Simulation summary

Co₇Mo₃W₂Nb (R3m) | DFT-r2SCAN | lattice parameter a: 4.764 angstrom | lattice constant c: 25.76 angstrom
Ga3Al5P4As4 (P1) | DFT-r2SCAN | lattice parameter a: 3.940 angstrom | cell parameter along the b axis: 8.795 angstrom | lattice constant c: 10.42 angstrom
Co₆MoTi (Pmm2) | vdW-DF-C09 | mean density of states in a window of roughly ±0.4 eV centred on EF: 1.297 states/eV per atom | spin polarization near the Fermi level: -3.92 % | maximum site-projected spin moment: 0.377 μ_B
MnPbAg₂Cl₆ (R3̄), (101̄0) face, 7.7-Å-thick slab | DFT-r2SCAN (remark: doubtful: the result may have an error that comes from the set-up or the analysis) | maximum site-projected spin moment: 4.488 μ_B
HfO₂ (Pmn2₁), (010) face, 10.2-Å-thick slab | DFT-HSE06 | calculated energy gap: 5.38 eV [experiment: HfO2 (phase not stated): band gap 6.0 eV (gate oxide)]
RbSiH3 (P21/m), neutral Rb interstitial, 30-atom cell, from the pure elements | PBEsol+D3(BJ) (remark: doubtful: it includes the strain energy of another functional's geometry) | defect formation energy: 0.95 eV
Al₆Cu₃Rh (P3m1) | DFT-PBEsol | mean atomic volume: 14.7 Å^3/atom
Ta₄B₇P (Cmmm), pair in the close arrangement | OFR2 | mean density of states in a window of roughly ±0.4 eV centred on EF: 0.366 states/eV per atom
RhCu₂Se₄ (P2/m) | DFT-PBEsol | Debye temperature (elastic): 258.4 K
HfSn3S3Se5 (P3m1), As substituting for S (site 3 of 3), 1 in 9 | rVV10 | energy of substitution: 1.55 eV
NiPd₆Ti (P4/mmm), neutral Pd vacancy (site 2 of 2), 32-atom supercell | DFT-PBEsol (remark: doubtful: the cells may be in different spin or electronic states, so their differences needn't come from the stated change) | net μ_spin per cell: 0.174 μ_B
CoFeMnV (F4̄3m) | DFT-PBEsol (remark: doubtful) | formation energy from the elements: -0.11 eV/atom
TaZr₃C₂ (P3̄m1) | MACE-MPA-0 (machine-learned potential) | mean atomic volume: 16.2 Å^3/atom
Hf3Pt2Ag3 (P-62m) | DFT-HSE06 | second-order elastic constant C33: 195.3 GPa | second-order elastic constant C44: 51.26 GPa | highest Gamma-point phonon wavenumber of the calculated cell: 163.5 cm^-1 | Hill-averaged Poisson ratio: 0.354 | longitudinal sound speed in the polycrystalline material: 3.760 km/s | vt (polycrystal): 1.787 km/s
Nb₂PdS₆ (C2/m), Bi substitutional on S (site 2 of 3), sublattice concentration 1/18 | mBEEF (remark: doubtful: it includes the strain energy of another functional's geometry) | energy of substitution: 1.89 eV
Sn₃Cu₂Au (P6₃/mmc) | DFT-PBEsol | lattice parameter a: 4.184 angstrom | lattice constant c: 15.54 angstrom